Simulation summary

Within optB88-vdW, Cd incorporated on the Ga sublattice (2-fold site) in ScNiGa4 in P2_1/m (sublattice concentration 1/16) is found to have a density of states within about 0.4 eV of the Fermi energy of 0.335 states/eV per atom.
Ca2LaNbO6 in Pc was studied in DFT-HSE06, where its a-axis lattice constant equals 5.646 Å, its lattice parameter b equals 5.894 Å and its c lattice constant equals 9.919 Å.
Sr3ScTi2O9 in P-3m1 was studied in DFT-PBEsol, where its a-axis lattice constant equals 5.589 Å and its c lattice constant equals 6.856 Å.
Bi incorporated on the In sublattice (site 1 of 2) in In3Te4 in R-3m (sublattice concentration 1/12) was studied in r²SCAN+D3(BJ), where its density of states within about 0.4 eV of the Fermi energy equals 0.268 states/eV per atom.
Within DFT-r2SCAN, neutral N at an interstitial site in Ba2MgSbO6 in Fm-3m (30-atom supercell) is found to have a max. displacement of host atoms of 0.505 Å.
Within DD-RSH-CAM, TlIn5S6 in P2_1/m is found to have a calculated widest DOS gap near the Fermi level EF of 1.865 eV and a calculated energy separation between the highest filled and lowest empty states of 1.865 eV.
the (010) Sr2N2F surface in C2/c (film 6.3 angstroms in thickness) was studied in DFT-PBEsol, where its calculated Eg equals 0.00 eV.
A thin (110)-oriented layer of PtAg (~8 Å thick ({100} of the parent cubic lattice), outermost Ag replaced by Cd) was studied in DFT-HSE06, where its calculated Eg equals 0.00 eV.
Within MACE-MPA-0 (machine-learned potential), Pt incorporated on the Cu sublattice in Ag5Cu in P-3m1 (sublattice concentration 1/4) is found to have a substitution energy of -0.48 eV.
P incorporated on the Si sublattice (site 5 of 5) in ordered Ge2.5Si2.5C in P1 (sublattice concentration 1/10) was studied in DFT-HSE06, where its density of states within about 0.4 eV of the Fermi energy equals 0.170 states/eV per atom.
The (010) surface of Au2Ag7Ga2 in C2/m (4.0 Å film) was studied in DFT-HSE06, where its E_vac − EF equals 4.11 eV.
Within DFT-HSE06, a (100) film of CsCdAs (about 9 Å thick (on the ordered crystal's own axes), with Sb for the outermost As) is found to have a conduction band minimum below the vacuum level of 2.30 eV.
Within DFT-PBEsol, a neutral Ti-on-Co antisite in Ti13Co2 in P-1 (30-atom cell) is found to have a density of states within about 0.4 eV of the Fermi energy of 1.254 states/eV per atom.
Pd4Zn2GaSn in P4/mmm was studied in r²SCAN+SOC, where its density of states within about 0.4 eV of the Fermi energy equals 0.358 states/eV per atom.
Hf incorporated on the Y sublattice (8-fold site) in Mn5Si3-type Y5Si3 (sublattice concentration 1/20) was studied in DFT-PBEsol, where its substitution energy equals 0.33 eV.
Sn incorporated on the Mg sublattice in Mg3Zr4 in P6_3/m (sublattice concentration 1/12) was studied in DFT-r2SCAN, where its density of states within about 0.4 eV of the Fermi energy equals 0.766 states/eV per atom.